DFT results

When Pd3Ir/a-HfO2 is calculated with r²SCAN with HSE06 band edges (remark: a learned potential made the glass; doubtful), the hole barrier is 3.061 eV.
We ran r²SCAN+rVV10 on defect chalcopyrite ZnAl2Te4 (100) covered by tetragonal LaOCl (001) and found that its work of separation is 0.19 J/m², its shortest distance across is 3.66 Å and its interface dipole is 0.53 eV.